Calculated properties

chalcopyrite NaPN2, -0.8% biaxial strain in the (001) plane | DFT-LDA | one-third of the trace of the high-frequency dielectric tensor 4.048 | directionally averaged long-wavelength refractive index 2.012 | linear birefringence (e-ray index minus o-ray index) -0.003
tetragonal ZrOS [P4/nmm], -0.75% biaxial strain in the (001) plane | DFT (PBE) (remark: doubtful) | one-third of the trace of the high-frequency dielectric tensor 10.29 | directionally averaged long-wavelength refractive index 3.208
zinc blende BP [#216] | DFT (PBE) | one-third of the trace of the high-frequency dielectric tensor 9.157 [measured: electronic permittivity = 8.6 (zincblende)]
In5ScN6 [P31m] | DFT (PBEsol) (remark: doubtful) | one-third of the trace of the high-frequency dielectric tensor 7.937 | directionally averaged long-wavelength refractive index 2.817
trigonal ordered Cd0.5Zn0.5Se [#156] | DFT (PBEsol) (remark: doubtful) | one-third of the trace of the high-frequency dielectric tensor 8.189 | directionally averaged long-wavelength refractive index 2.862
3R-MoS2 [#160], -3% biaxial strain in the (0001) plane | PBE+D2 | one-third of the trace of the high-frequency dielectric tensor 12.71 [measured: unstrained MoS2 (2H, P63/mmc): electronic permittivity = 6.25 (single crystal, along c, 298 K, infrared reflectance)]
tetragonal SnPbO3 [#99] | DFT-LDA | one-third of the trace of the high-frequency dielectric tensor 5.950
rock salt AlN, +2.4% shear strain between [001] and [110] | PBE+D3(BJ) | one-third of the trace of the high-frequency dielectric tensor 5.148 [measured: unstrained AlN (P63mc): electronic permittivity = 4.6]
trigonal PdK2C2 [#164], on the lattice of Rb2PdC2 | DFT (PBEsol) (remark: doubtful) | one-third of the trace of the high-frequency dielectric tensor 5.677 | directionally averaged long-wavelength refractive index 2.383
half-Heusler SnPtTh | AM05 (remark: doubtful) | one-third of the trace of the high-frequency dielectric tensor 25.14 | directionally averaged long-wavelength refractive index 5.013
tetragonal ordered Cs0.5Rb0.5Cl0.75Br0.25 [#99], +0.8% biaxial strain in the (100) plane | r2SCAN meta-GGA | one-third of the trace of the high-frequency dielectric tensor 2.586
CsAgO [Cmcm] | DFT (PBEsol) | one-third of the trace of the high-frequency dielectric tensor 3.780 | directionally averaged long-wavelength refractive index 1.944
trigonal Se [#152], +1% biaxial strain in the (0001) plane | PBE+D3(BJ) (remark: doubtful) | one-third of the trace of the high-frequency dielectric tensor 19.79 [measured: unstrained Se (trigonal, P3121): electronic permittivity = 12.8 (along c)]
wurtzite GaN, +3.6% biaxial strain in the (11-20) plane, other dimensions held | DFT (PBEsol) (remark: doubtful) | one-third of the trace of the high-frequency dielectric tensor 6.436 | directionally averaged long-wavelength refractive index 2.537 [measured: unstrained GaN (hexagonal, P63mc): electronic permittivity = 5.35 (298 K); unstrained GaN (wurtzite, P63mc): refractive index = 2.3 (300 K)]
rhombohedral ordered Mg0.5Cd0.5Te [#160], +1.5% biaxial strain in the (0001) plane, other dimensions held | DFT (PBEsol) (remark: doubtful) | one-third of the trace of the high-frequency dielectric tensor 7.102 | directionally averaged long-wavelength refractive index 2.665
monoclinic ordered YSc0.5In0.5N2 [#10], -1.5% biaxial strain in the (010) plane | DFT (PBEsol) (remark: doubtful) | one-third of the trace of the high-frequency dielectric tensor 10.33 | directionally averaged long-wavelength refractive index 3.214
zinc blende AlAs | DFT (PBEsol) | one-third of the trace of the high-frequency dielectric tensor 9.570 [measured: electronic permittivity = 8.16 (zincblende)]
monoclinic ordered SnS1.5Se0.5 [#8], +0.75% biaxial strain in the (100) plane | PBE+D3(BJ) (remark: doubtful) | one-third of the trace of the high-frequency dielectric tensor 9.296 | directionally averaged long-wavelength refractive index 3.049
rhombohedral BiSbSTe2 [#160], -2% biaxial strain in the (0001) plane | PBE+D3(BJ) (remark: doubtful) | one-third of the trace of the high-frequency dielectric tensor 32.10 | directionally averaged long-wavelength refractive index 5.665
cubic TiSrO3 [#221], +0.8% biaxial strain in the (001) plane | DFT-LDA | one-third of the trace of the high-frequency dielectric tensor 6.409 [measured: unstrained TiSrO3 (perovskite, Pm-3m): electronic permittivity = 5.2]
trigonal Y3GaN4 [#156] | DFT (PBE) (remark: doubtful) | one-third of the trace of the high-frequency dielectric tensor 7.068
orthorhombic ordered In0.25Al0.75P0.5As0.5 [#25], -1.5% biaxial strain in the (010) plane | DFT (PBEsol) (remark: doubtful) | one-third of the trace of the high-frequency dielectric tensor 9.642
monoclinic ordered Hf0.5Zr0.5O2 [#7] | r²SCAN+D3(BJ) | one-third of the trace of the high-frequency dielectric tensor 4.699 | directionally averaged long-wavelength refractive index 2.168
tetragonal ordered ZnSe0.5Te0.5 [#115] | DFT (PBEsol) (remark: doubtful) | one-third of the trace of the high-frequency dielectric tensor 8.531 | directionally averaged long-wavelength refractive index 2.921
trigonal Al5GaAs6 [#156] | DFT (PBE) (remark: doubtful) | one-third of the trace of the high-frequency dielectric tensor 10.37 | directionally averaged long-wavelength refractive index 3.220
tetragonal La2S2Te [#139] | DFT (PBEsol) (remark: doubtful) | one-third of the trace of the high-frequency dielectric tensor 9.427 | directionally averaged long-wavelength refractive index 3.070
zinc-blende GeC [F-43m] | DFT (PBEsol) | one-third of the trace of the high-frequency dielectric tensor 7.955 | directionally averaged long-wavelength refractive index 2.821 | linear birefringence (e-ray index minus o-ray index) 0.000
Zn2SSe [P3m1], +4.5% biaxial strain in the (0001) plane, other dimensions held | DFT (PBEsol) (remark: doubtful) | one-third of the trace of the high-frequency dielectric tensor 6.941 | directionally averaged long-wavelength refractive index 2.635
ZrO2 [P42/nmc] | DFT (PBE) | one-third of the trace of the high-frequency dielectric tensor 5.486 | directionally averaged long-wavelength refractive index 2.342 | linear birefringence (e-ray index minus o-ray index) -0.158 [measured: electronic permittivity = 4.9 (tetragonal, orientation average); ZrO2 (baddeleyite, P21/c): size of the birefringence = 0.07 (single crystal, at 589 nm); ZrO2 (tetragonal, P42/nmc): refractive index = 2.05 (film, visible region, approximate)]
trigonal Zn2MgO3 [#156] | DFT (PBEsol) (remark: doubtful) | one-third of the trace of the high-frequency dielectric tensor 4.292 | directionally averaged long-wavelength refractive index 2.072
orthorhombic ordered Sn0.5Ge0.25Si0.25O2 [#65], +2.4% uniaxial strain along [001] | DFT (PBEsol) (remark: doubtful) | one-third of the trace of the high-frequency dielectric tensor 4.472 | directionally averaged long-wavelength refractive index 2.115
wurtzite BeTe | r2SCAN meta-GGA | one-third of the trace of the high-frequency dielectric tensor 6.888 [measured: BeTe (zinc blende, F-43m): electronic permittivity = 7 (298 K, infrared reflection)]